Computed values

With r²SCAN-D4//PBE0-D3(BJ), we obtain for the gas-phase reaction AlCl2(NiPr2) → AlCl2(NHiPr) + propene (remark: not checked against measurements) a reaction enthalpy at 298 K of 60.0 kJ/mol. Calculations on ruthenium (0001) surface, bare before adsorption, with 5.3 × 10¹⁴ O atoms/cm² adsorbed (0.76 nm^2 surface supercell) with r²SCAN+rVV10 (remark: from a provisional projection) yield a mean ICOHP of the intact back bonds to Ru before the modification (surface Ru bonded to 1 O of the added atoms) of -1.57 eV and a mean ICOHP of the intact back bonds to Ru after the modification (surface Ru bonded to 1 O of the added atoms) of -1.46 eV. With r2SCAN, we obtain for an O atom (bonded to 4 In; 3.92 Å from the defect) at interstitial H (charge -1; as H on metal; nearest metals In at 1.8 Å, In at 2.0 Å, In at 2.2 Å, In at 3.0 Å and In at 3.4 Å) in amorphous In$_{2}$O$_{3}$ (remark: such values missed their lab check; a learned potential made the glass; usually not the lowest form at this charge; includes a lasting rearrangement of the glass) a quadrupole coupling C_Q of ¹⁷O of -2.82 MHz and a field-gradient asymmetry η of 0.62. Calculations on a vacancy of Zn next to interstitial H in InGaZnO4 (P2/m) (with its cations ordered, net spin 1 μB at charge 0 and 0 μB at charge -1) with DD-r²SCAN (remark: one charge is never the lowest (negative U); such values missed their lab check) yield an effective phonon energy (charge 0, along the 0/-1 configuration coordinate) of 23 meV, a relaxation energy (charge -1, from the geometry of charge 0) of 1.59 eV, a Huang Rhys factor (charge -1, from the geometry of charge 0) of 46, an effective phonon energy (charge -1, along the 0/-1 configuration coordinate) of 32 meV and an emission width at 0 K (electron capture at charge 0) of 0.46 eV.